[PBEsol] magnesium boride MgB4 (No. 62), (001) face, film thickness 11.1 Å (remark: doubtful): work function Φ = 3.86 eV
[GAM] intermetallic TiSn2 (No. 70), (010) face, film thickness 4.8 Å: DOS within ~0.2 eV of EF = 0.856 states/eV per atom
[r2SCAN] RhNi2Te6 (P-31m), (11-20) surface, 6.7 Å film: DOS within ~0.2 eV of EF = 0.678 states/eV per atom
[r2SCAN] barium nickel fluoride BaNiF4 (No. 36), (010) face, film thickness 7.2 Å: average nearest-neighbor distance ⟨dNN⟩ = 2.088 Å, vertical distance between the film's topmost and bottommost nuclei = 5.502 Å, shortest nearest-neighbor distance = 1.934 Å
[HISS] lanthanum rhodium phosphide LaRh2P2 (No. 69), Te incorporated on the P sublattice (4-fold site), substitution level 1/12: DOS within ~0.4 eV of EF = 0.292 states/eV per atom
[LDA] tetragonal AgInSe2, (110) face, film thickness 8.6 Å (remark: doubtful: it includes the strain energy of another functional's geometry): specific surface energy = 0.43 J/m2
[r2SCAN] Ta3Nb4 (I4/mmm), (110) surface, 11.6 Å film: work function Φ = 4.70 eV
[r2SCAN+D3(BJ)] NbPtS4 (P-3m1), Sb substituting for S (next to 3 Nb), 1 in 16: DOS within ~0.4 eV of EF = 0.312 states/eV per atom
[PBEsol] Mg2AlTaN4 (Pmn21), O substituting for N (site 3 of 3), 1 in 16: calculated maximum bandgap in the neighbourhood of the Fermi energy = 2.822 eV, calculated E_gap (HOMO-LUMO) = 0.186 eV
[PBEsol+DMFT] VCr2Mn (F-43m): max. long-lived d moment (PM state) = 0.467 μB, largest instantaneous d-shell magnetic moment = 2.150 μB, m*/m_band = 1.444
[LDA] intermetallic AuCu (No. 164), Co incorporated on the Cu sublattice, substitution level 1/18 (remark: doubtful: it includes the strain energy of another functional's geometry): substitutional energy = 0.94 eV
[HSE12] intermetallic Hf2Rh2Au (No. 127), (100) face, film thickness 11.0 Å: calculated energy gap = 0.00 eV
[PBEsol] F1 N1 Sr2, (001)-oriented slab, about 13 Å thick, with hydrogen in place of the outermost fluorine: E_vac − E_CBM = 1.26 eV
[r2SCAN+rVV10] intermetallic ScTiNi (No. 189), vanadium incorporated on the Ti sublattice, substitution level 1/9: DOS within ~0.4 eV of EF = 0.741 states/eV per atom, DOS spin polarization near EF = 1.07 %, M_tot per cell = 1.053 μB, largest atomic spin magnetic moment = 1.527 μB
[HISS] niobium vanadium oxide NbVO5 (No. 11), (010) face, film thickness 3.7 Å: E_vac − E_CBM = 4.16 eV
[r2SCAN] GaScInN3 (Cc): calculated energy gap = 2.20 eV
[vdW-DF] CaAu2Ge2 (I4/mmm), neutral Ca-on-Au antisite, 25-atom cell, from the pure elements (remark: doubtful: it includes the strain energy of another functional's geometry): E_f = -0.11 eV
[r2SCAN] intermetallic NbMo2Pt (No. 40), (110) face, film thickness 6.1 Å: DOS within ~0.2 eV of EF = 0.915 states/eV per atom
[SevenNet-l3i5 (machine-learned potential)] magnesium cadmium hafnium nitride MgCd2Hf3N6 (No. 157): formation energy per atom = -1.03 eV per atom
[vdW-DF2] NiAuAgIn2 (P3m1), neutral Ag-on-Au antisite, 30-atom cell: DOS within ~0.4 eV of EF = 0.474 states/eV per atom
[r2SCAN] Co3PdNi2 (P4/mmm): DOS within ~0.2 eV of EF = 0.788 states/eV per atom, DOS spin polarization near EF = -64.99 %, largest atomic spin magnetic moment = 2.000 μB
[HISS] TaMn2Si (Fm-3m), (110) surface, 8.2 Å film (remark: doubtful): work function Φ = 4.60 eV
[PBEsol] TaWSiC3 (Cm): ΘD (elastic) = 433.4 K
[r2SCAN] Y3Pd2Sn3 (P31m), Co substituting for Pd, 1 in 6: a = 7.592 Å, c = 3.725 Å, average distance from the dopant site to its 9 nearest neighbors = 2.875 Å, volume change per atom = -1.178 %
[r2SCAN+SOC] intermetallic Zr6AuSn (No. 200), Bi incorporated on the Sn sublattice, substitution level 1/4: substitutional energy = 0.70 eV
[r2SCAN] intermetallic Ba2Ag, (100)-oriented slab, approximately 12 Å thick: DOS within ~0.2 eV of EF = 0.901 states/eV per atom
[rMS-RPBEl] SrIrBN (P4/nmm), (100) surface, 16.9 Å film (remark: doubtful: it includes the strain energy of another functional's geometry): specific surface energy = 1.49 J/m2
[PBEsol] intermetallic Fe4Pt3Pd2 (No. 12): atomic volume = 13.6 Å³ per atom
[PET-OMat-S+D3(BJ) (machine-learned potential)] ZnP2O4H4 (Pmma), neutral P interstitial, 44-atom cell, from the pure elements: E_f = 1.55 eV
[HSE06] intermetallic Pd2CuIn (No. 139), (100) face, film thickness 6.1 Å (remark: doubtful): work function Φ = 4.34 eV
[PET-OMat-S (machine-learned potential)] molybdenum tungsten manganese silicide MoW2Mn6Si3 (No. 12): atomic volume = 12.2 Å³ per atom
[r2SCAN-L] intermetallic MgAl3Sc2Cd2 (No. 71): atomic volume = 19.2 Å³ per atom